With DFT-r2SCAN, we obtain for CdBeZn2S4 (P3m1) a mean atomic volume of 19.6 Å³/atom.
Calculations on RbPdH3 (P6_3/mmc) with DFT-PBEsol yield a lowest Γ-point phonon frequency excluding acoustic modes (imaginary reported as negative) of 37.82 1/cm.
Calculations on HgZn4S3Te2 (Imm2) with DFT-PBEsol yield a bulk modulus B of 62 GPa.
Calculations on SnPbS4 (I422) with DFT-PBEsol yield a mean atomic volume of 22.3 Å³/atom.
With WC, we obtain for nickel germanide (P2_13) (remark: doubtful: the average over energy may be far from the value at the Fermi level itself, and can even change the other way) a density of electronic states g(E) within roughly 0.2 eV on either side of the Fermi level of 0.441 states/eV per atom.
Calculations on TiV3Mo2Ru2N4 (C2) with DFT-r2SCAN yield a formation energy per atom of -0.59 eV/atom.
With DFT-HSE06, we obtain for Cu2GaAlS3Se (P1) a calculated direct band gap of 2.380 eV and a harmonic average of the effective mass of holes over crystal directions of 0.550 mₑ.
Calculations on Rh3Cu6InSn2 (C2/m) with HISS yield a density of electronic states g(E) within roughly 0.4 eV on either side of the Fermi level of 0.317 states/eV per atom and a mixing enthalpy with respect to P4/mmm RhCu2In and P4/mmm RhCu2Sn of -5.018 meV atom⁻¹.